Simulation summary

crystal & space group & system & method & result \\
\hline
Cd4Zn3S5Te2 & R3m & - & PET-OMat-S+D3(BJ) (machine-learned potential) & lowest Γ-point phonon frequency excluding acoustic modes (imaginary reported as negative) 16.20 cm^-1 \\
Be2Zn2Se3Te & R3m & - & r2SCAN & lowest Γ-point phonon frequency excluding acoustic modes (imaginary reported as negative) 40.67 cm^-1 \\
MgZnSSe & P63mc & - & PBEsol & lowest Γ-point phonon frequency excluding acoustic modes (imaginary reported as negative) 35.23 cm^-1; lattice thermal conductivity at room temperature, averaged over x, y and z 12.42 W m-1 K-1; phonon thermal conductivity perpendicular to the c-axis at room temperature 14.29 W m-1 K-1; κ$_{L}$ along the c axis at room temperature 8.677 W m-1 K-1; mean phonon thermal conductivity κ$_{ph}$ at room temperature, excluding phonon-isotope scattering 12.93 W m-1 K-1 \\
pyrite-type MgO$_{2}$ & - & -1.5% uniaxial strain along [001] & r2SCAN & lowest Γ-point phonon frequency excluding acoustic modes (imaginary reported as negative) 224.9 cm^-1 \\
LaAgGa2 & R-3m & - & r2SCAN & lowest Γ-point phonon frequency excluding acoustic modes (imaginary reported as negative) 86.04 cm^-1 \\
HfMo & Fd$\bar{3}$m & - & HISS & lowest Γ-point phonon frequency excluding acoustic modes (imaginary reported as negative) 112.0 cm^-1 \\
B$_{3}$N$_{2}$As & P3m1 & - & GFN1-xTB (tight binding) & lowest Γ-point phonon frequency excluding acoustic modes (imaginary reported as negative) 183.1 cm^-1 \\
CsK$_{2}$Br$_{3}$ & I4/mmm & - & r2SCAN & lowest Γ-point phonon frequency excluding acoustic modes (imaginary reported as negative) 25.27 cm^-1; direction-averaged optical dielectric constant 2.435; mean long-wavelength refractive index 1.560; signed birefringence (n$_{ε}$ − n$_{ω}$) -0.002 \\
NiAu$_{2}$Zn & Pmmm & - & MACE-MPA-0 (machine-learned potential) & lowest Γ-point phonon frequency excluding acoustic modes (imaginary reported as negative) 68.21 cm^-1 \\
LaLiSTe & R$\bar{3}$m & - & PET-OMat-S (machine-learned potential) & lowest Γ-point phonon frequency excluding acoustic modes (imaginary reported as negative) 49.97 cm^-1 \\
Sr$_{2}$FeO$_{2}$F$_{2}$ & I4/mmm & -1.2% uniaxial strain along [110] & HSE06 & lowest Γ-point phonon frequency excluding acoustic modes (imaginary reported as negative) 118.7 cm^-1 \\
CsK5Bi2 & P3m1 & - & r2SCAN & lowest Γ-point phonon frequency excluding acoustic modes (imaginary reported as negative) 25.90 cm^-1 \\
Ti$_{4}$NiAl & I422 & - & HSE06 & lowest Γ-point phonon frequency excluding acoustic modes (imaginary reported as negative) 51.39 cm^-1 \\
Sn$_{4}$Ge$_{7}$Si & P3m1 & -2% biaxial strain in the (0001) plane & r2SCAN & lowest Γ-point phonon frequency excluding acoustic modes (imaginary reported as negative) 27.32 cm^-1 \\
RbTlPdF$_{3}$Br & Pm & -2% biaxial strain in the (001) plane & r2SCAN & lowest Γ-point phonon frequency excluding acoustic modes (imaginary reported as negative) 35.08 cm^-1; direction-averaged optical dielectric constant 3.266; mean long-wavelength refractive index 1.807 \\
ordered Ba$_{0.5}$Sr$_{0.5}$NiRuGe$_{2}$ & C222 & on the lattice of BaCaNi2Ru2Ge4 & r2SCAN & lowest Γ-point phonon frequency excluding acoustic modes (imaginary reported as negative) 97.81 cm^-1 \\